First-principles data

| Compound | Space group | Method | Remark | Result |
|---|---|---|---|---|
| RhPt7B3 | Cm | r²SCAN | - | reflectance (450 nm) 53 %; reflectance (550 nm) 56 %; reflectance (633 nm) 59 %; reflectance (650 nm) 59 % |
| tetragonal Zn2Cu10Sb4S13 | I-42m, #121 | HSE06 | - | theoretical least direct gap 1.69 eV; theoretical band gap with spin-orbit coupling 1.50 eV; theoretical least direct gap with spin-orbit coupling 1.66 eV |
| orthorhombic Sr-Cu-Al compound SrCu6Al6 | Immm, #71 | r²SCAN | metallic, and in good metals electrons carry most of the heat | bulk over shear modulus 1.42; longitudinal sound speed 6.12 km/s; transverse sound speed 3.69 km/s; mean sound speed 4.08 km/s; Debye temperature 494 K; minimum lattice thermal conductivity 1.2 W/(m K) |
| monoclinic La4GeSbTe2 | P2/m, #10 | r²SCAN+rVV10 | - | shear modulus 33.4 GPa; Young's modulus 84.3 GPa; Poisson ratio 0.26; density 6.24 g/cm³; hydrostatic bulk modulus 58.8 GPa; universal anisotropy index 1.6 |
| orthorhombic Sc-Co-Ni compound Sc2CoNi | Amm2, #38 | r²SCAN | - | volume 16.6 Å³ per atom |
| rhombohedral Ca-Pt compound Ca4Pt3 | R-3m, #166 | r²SCAN | - | unscreened plasma energy of free electrons 2.98 eV; least unscreened plasma energy over polarisations 2.87 eV; lowest plasmon 10.33 eV; plasmonic quality −ε1/ε2 at 633 nm 0.01; sunlight absorbed by an opaque piece 44 %; daylight through a 10 nm film 26 % |
| LiNi3Ge | Cmcm | r²SCAN | - | field gradient Vzz (Li) -0.09 ×10²¹ V/m²; field gradient's asymmetry (Li) 0.13; quadrupole coupling size (Li) 0.088 MHz; highest NQR line (Li) 0.044 MHz; field gradient Vzz (Ge) 0.63 ×10²¹ V/m²; field gradient's asymmetry (Ge) 0.20 |
| Cs2MnSn3O8 | R3m | r²SCAN+U | - | Curie Weiss temperature -10 K |
| hexagonal AlHf4N3 (aluminum hafnium nitride) | P6_3/mmc, #194 | r²SCAN | - | mean Bader charge (Al) -0.83 e; mean Bader charge (Hf) 1.70 e; mean Bader charge (N) -1.99 e |
| hexagonal Ca-Au-Zn compound Ca2Au6Zn9 | P6/mmm, #191 | r²SCAN | - | states at the Fermi level 0.37 per eV per atom |
| rhombohedral V-W-Co compound V2WCo9 | R3m, #160 | r²SCAN | - | site moments (W) -0.32 μB |
| InGeMoO6 | P42nm | r²SCAN+U | - | nearest neighbours (Ge–O) 1.87 Å; nearest neighbours (Mo–O) 1.93 Å; nearest neighbours (In–O) 2.09 Å |
| trigonal RbHoS2O8 | P-3, #147 | r²SCAN | - | nearest neighbours (S–O) 1.45 Å; nearest neighbours (Ho–O) 2.22 Å; nearest neighbours (Rb–O) 3.13 Å |
| orthorhombic Ir-Cu-Al compound IrCu5Al6 | Immm, #71 | r²SCAN | - | interband ε2 (0.5 eV) 48; interband ε2 (0.75 eV) 36; interband ε2 (1 eV) 36; interband ε2 (1.25 eV) 35; interband ε2 (1.5 eV) 33; interband ε2 (2 eV) 28 |
| lacunar spinel Mo4GaSe8 | - | r²SCAN | - | density 6.69 g/cm³ |
| triclinic Au2SeBr3 | P-1, #2 | r²SCAN+rVV10 | - | gap slope with pressure -76.5 meV/GPa; theoretical gap slope with log volume 1.39 eV; theoretical least direct gap slope with log volume 1.94 eV; hydrostatic bulk modulus 18.2 GPa |
| Ba2ZnZrS5 | Cmc21 | r²SCAN+rVV10 | - | bulk modulus 52 GPa |
| monoclinic Ag2MnFe2P3O12 | C2/c, #15 | r²SCAN+U | - | electron density of states mass 13 m_e; effective density of conduction states at 300 K 1.1e+21 per cm³; distance to the next conduction band of its spin 0.00 eV; hole mass 9.9 m_e; hole density of states mass 8.3 m_e; effective density of valence states at 300 K 6e+20 per cm³ |
| monoclinic Ba4GaCN5 | P2_1/c, #14 | r²SCAN shifted to the HSE06 gap | - | refractive index at long wavelengths 2.30; electronic permittivity 5.28; refractive index at 589 nm 2.46; birefringence at long wavelengths 0.135; birefringence at 589 nm 0.138; onset of direct absorption at 1 per μm 2.77 eV |
| Mn2FeSn | Imm2 | r²SCAN | - | sizes of spin moments (with spin-orbit coupling, Fe) 2.71 μB |
| tetragonal Mg-Zr-Ag compound Mg4ZrAg | P4/mmm, #123 | r²SCAN | - | interband ε2 (3 eV) 14; interband ε2 (5 eV) 2.1 |
| Tl2NiF4 | I4/mmm | r²SCAN+U | - | theoretical least direct gap 3.82 eV; theoretical band gap with spin-orbit coupling 3.56 eV |
| monoclinic Mn2Tl2AsS6 | C2/m, #12 | r²SCAN | - | net magnetic moment 0.64 μB per atom |
| triclinic Nb2P4O15 | P-1, #2 | r²SCAN | - | mean Bader charge (Nb) 2.89 e; mean Bader charge (P) 3.92 e; mean Bader charge (O) -1.43 e |